{"compound": "Sr₄Co₅As₅", "space_group": "Cmcm, no. 63", "method": "PBE", "enthalpy of formation [eV/atom]": -0.48}
{"compound": "NaLaNi₄Si₂", "space_group": "P-6m2, no. 187", "method": "PET-OMat-S (machine-learned potential)", "enthalpy of formation [eV/atom]": -0.42}
{"compound": "YNb", "space_group": "P-6m2", "method": "r2SCAN", "enthalpy of formation [eV/atom]": 0.50}
{"compound": "Pb₃GeTeSe₃", "space_group": "Cm, no. 8", "method": "PBEsol", "remark": "doubtful", "enthalpy of formation [eV/atom]": -0.41}
{"compound": "Sc₂Hf₃C₄P", "space_group": "R3m, no. 160", "method": "PET-MAD-S 1.6 (machine-learned potential)", "enthalpy of formation [eV/atom]": -1.03}
{"compound": "Y3Sc4InN8", "space_group": "Pm", "method": "r2SCAN", "remark": "doubtful: it includes the strain energy of another functional's geometry", "enthalpy of formation [eV/atom]": -1.81}
{"compound": "Pd5Ni3Cu2C2", "space_group": "F-43m", "method": "PBE", "enthalpy of formation [eV/atom]": 0.28}
{"compound": "TiPSe₃", "system": "two-dimensional structure", "method": "PBEsol", "enthalpy of formation [eV/atom]": -0.55}
{"compound": "AlB₄N₅", "space_group": "R3m, no. 160", "method": "PBEsol", "enthalpy of formation [eV/atom]": -1.15}
{"compound": "ScTaO₄ (scandium orthotantalate)", "space_group": "P-4m2, no. 115", "method": "PBE", "remark": "doubtful: it includes the strain energy of another functional's geometry", "enthalpy of formation [eV/atom]": -3.09}
{"compound": "Sc₃V₂Si₃", "space_group": "P6₃/mcm, no. 193", "method": "PBE", "enthalpy of formation [eV/atom]": -0.68}
{"compound": "C₂GeSi₅", "space_group": "Cm, no. 8", "method": "PBEsol", "enthalpy of formation [eV/atom]": 0.43}
{"compound": "Mn₄FeVO₈", "space_group": "C2/m, no. 12", "method": "PBE+U", "enthalpy of formation [eV/atom]": -2.07}
{"compound": "RuFeSi4", "space_group": "R-3m", "method": "PBE", "remark": "doubtful: it includes the strain energy of another functional's geometry", "enthalpy of formation [eV/atom]": -0.27}
{"compound": "PbZnSSe", "space_group": "P4/mmm", "method": "PBEsol", "enthalpy of formation [eV/atom]": -0.35}
{"compound": "Ag₆InAu", "space_group": "P4/mmm, no. 123", "method": "PET-OMAD-S (machine-learned potential)", "enthalpy of formation [eV/atom]": -0.04}
{"compound": "CsGeI3", "space_group": "Pnma", "method": "MACE-MPA-0 (machine-learned potential)", "enthalpy of formation [eV/atom]": -0.99}
{"compound": "Co₂Zn₂In₂O₇", "space_group": "P6₃/mmc, no. 194", "method": "PBE+U", "enthalpy of formation [eV/atom]": -1.65}
{"compound": "Pb₂SnZr₃O₉", "space_group": "P4/mmm, no. 123", "method": "SevenNet-l3i5 (machine-learned potential)", "enthalpy of formation [eV/atom]": -2.34}
{"compound": "HgMnS2", "space_group": "P3m1", "method": "MACE-MPA-0 (machine-learned potential)", "enthalpy of formation [eV/atom]": -0.33}
{"compound": "SnCuO₂", "space_group": "Cm, no. 8", "method": "rev-vdW-DF2", "enthalpy of formation [eV/atom]": -0.93}
{"compound": "rock-salt thallous iodide", "method": "PET-OMAD-S (machine-learned potential)", "remark": "doubtful: it includes the strain energy of another functional's geometry", "enthalpy of formation [eV/atom]": -0.70, "experimental value": "TlI (Cmcm): formation enthalpy = -29.7 kcal/mol, or -0.644 eV/atom (298 K)"}
{"compound": "WMoN₂", "space_group": "Pmm2, no. 25", "method": "LDA", "remark": "doubtful: it includes the strain energy of another functional's geometry", "enthalpy of formation [eV/atom]": -0.63}
{"compound": "InGa4AlN6", "space_group": "Cm", "method": "PBE", "remark": "doubtful: it includes the strain energy of another functional's geometry", "enthalpy of formation [eV/atom]": -0.41}
{"compound": "Ge₄Sn₂S₄TeSe", "space_group": "Amm2, no. 38", "method": "PBE", "enthalpy of formation [eV/atom]": -0.23}
{"compound": "Pb3ZrTi2O9", "space_group": "P4/mmm", "method": "WC", "remark": "doubtful: it includes the strain energy of another functional's geometry", "enthalpy of formation [eV/atom]": -2.40}
{"compound": "IrCo₂CuAl₂", "space_group": "P-4m2, no. 115", "method": "PBEsol", "remark": "not the ground state", "enthalpy of formation [eV/atom]": 0.08}
{"compound": "BN", "space_group": "P-6m2", "system": "started as WC type", "method": "PET-OMat-S (machine-learned potential)", "remark": "doubtful: it includes the strain energy of another functional's geometry", "enthalpy of formation [eV/atom]": 1.26, "experimental value": "BN (hexagonal (graphite-like), P63/mmc): formation enthalpy = -254 kJ/mol"}
{"compound": "eta-Cu₂In", "method": "PBEsol", "enthalpy of formation [eV/atom]": 0.11, "experimental value": "formation enthalpy = -24 kJ/mol (η)"}
{"compound": "NaReS₄", "space_group": "I4₁/amd, no. 141", "method": "PBEsol", "remark": "doubtful: it includes the strain energy of another functional's geometry", "enthalpy of formation [eV/atom]": -0.41}
{"compound": "GeSSe", "space_group": "P3m1, no. 156", "method": "r²SCAN+rVV10", "enthalpy of formation [eV/atom]": -0.24}
{"compound": "ScCu₂InO₄", "space_group": "C2/m, no. 12", "method": "SevenNet-0 (machine-learned potential)", "enthalpy of formation [eV/atom]": -1.79}